## cubic GaAs, Cr_Ga, charge 0, spin 3/2, about C3v symmetry, nucleus: As with 4 Ga at 2.45 Å, 6.25 Å from the atom with the most spin, mean of 3 alike
DD-PBE0 on HSE06 geometries results
remark: the isotropic part lacks core polarization
⁷⁵As isotropic hfcc: 8.74 MHz
axial hyperfine interaction parameter b for ⁷⁵As (where A∥ = a + 2b): -0.14 MHz